First-principles data

Cs2SiAs2 (space group Ibam) by DFT-HSE06 => calculated direct gap Eg^dir 2.11 eV, bandgap calculated with spin–orbit coupling (SOC) 1.78 eV
CuInGeSe4 (space group I-4) by DFT-HSE06 => calculated direct gap Eg^dir 1.74 eV
K2PdO2 (space group Immm) by DFT-HSE06 => calculated direct gap Eg^dir 3.52 eV
RbScPo2 (space group R-3m) by DFT-HSE06 => calculated direct gap Eg^dir 1.89 eV, bandgap calculated with spin–orbit coupling (SOC) 0.50 eV, crystal density 6.18 g/cc, signed distance to the hull of all other phases (positive above) -40 meV per atom
Na2HgSnS4 (space group I-4) by DFT-HSE06 => calculated direct gap Eg^dir 2.59 eV, bandgap calculated with spin–orbit coupling (SOC) 2.58 eV
CuVF6 (space group P-1) by DFT-HSE06 => calculated direct gap Eg^dir 3.41 eV
ThTi2O6 (space group C2/c) by DFT-HSE06 => calculated direct gap Eg^dir 5.06 eV
BaZn2O3 (space group Cmc21) by DFT-HSE06 => calculated direct gap Eg^dir 3.53 eV
Zn2NiTa2O8 (space group C2/c) by r2SCAN+U => calculated direct gap Eg^dir 3.89 eV
Sr3(BO3)As (space group P63/mmc) by DFT-HSE06 => calculated direct gap Eg^dir 3.03 eV
Ba3Si6O12N2 (space group P-3) by DFT-HSE06 => calculated direct gap Eg^dir 6.58 eV, crystal density 4.15 g/cc, signed distance to the hull of all other phases (positive above) -6 meV per atom
BaGe2O5 (space group Cmce) by DFT-HSE06 => calculated direct gap Eg^dir 3.98 eV, bandgap calculated with spin–orbit coupling (SOC) 3.97 eV